{"formula": "(111)-oriented polar orthorhombic ZrO2 (space group Pca2_1) between short-circuited (0001)-oriented ruthenium electrodes", "case": "6 cation planes thick, hcp Ru strained to fit the film, abrupt single-domain model, polarization counted from cubic fluorite, polarized from bottom to top, with one O vacancy just above cation plane 1 from the bottom (by its place in the cubic fluorite), on a site that is fourfold in the bulk, one per 46 Å², neutral cell", "xc": "r²SCAN+rVV10", "remark": "not checked against measurements", "electron donation from the defect to the bottom electrode (BE) atoms by Bader partitioning": 0.84, "Bader electron transfer ΔN (defect → top-electrode atoms)": 0.02}
{"formula": "a shorted capacitor of polar (Pca21) HfO2 (001) between NiSi2(110) electrodes", "case": "8 cation planes thick, fluorite-type NiSi2 strained to fit the film, abrupt single-domain model, polarization counted from cubic fluorite, polarized from bottom to top, with one O moved from the film's outermost layer into the electrode at the top interface, one per 79 Å², neutral cell", "xc": "r²SCAN+rVV10", "remark": "not checked against measurements", "electron donation from the defect to the bottom electrode (BE) atoms by Bader partitioning": -0.29, "Bader electron transfer ΔN (defect → top-electrode atoms)": -0.12, "Bader partial charge of the migrated O [e]": -1.60, "d_pen of the moved O past the electrode's first metal plane [angstrom]": 2.41}
{"formula": "(001)-oriented polar orthorhombic Hf0.5Zr0.5O2 (space group Pca2_1) between short-circuited (110)-oriented chromium electrodes", "case": "8 cation planes thick, ordered alloy, bcc Cr strained to fit the film, abrupt single-domain model, polarization counted from cubic fluorite, polarized from bottom to top, with one O moved from the film's outermost layer into the electrode at the bottom interface, one per 79 Å², neutral cell", "xc": "r²SCAN+rVV10", "remark": "not checked against measurements; the electrode is strained by up to 5.4%", "electron donation from the defect to the bottom electrode (BE) atoms by Bader partitioning": -0.49, "Bader electron transfer ΔN (defect → top-electrode atoms)": -0.02, "Bader partial charge of the migrated O [e]": -1.26, "d_pen of the moved O past the electrode's first metal plane [angstrom]": 0.81}